- SrSn2 (R-3m, no. 166): r²SCAN volume per atom 34 A^3/atom
- V9Cr3Ni4 (P-42m, no. 111): r²SCAN E_form -0.1 eV atom⁻¹